Simulation summary

Crystal, Case, Theory, Remark, "Log10 of the equilibrium fractional coverage by the intact molecule, ignoring reactions (250 °C)"
"methylated amorphous SiO2 (a model of SiOCH), with 2.8 Si-CH3 and 1.4 OH per nm²", "3-hexyne adsorbed, 1.45 nm² cell, gas at 10 Pa", transition-state theory on r²SCAN+rVV10, not checked against measurements; one patch of a glass that a learned potential made; the slab may have a lower form, -5.9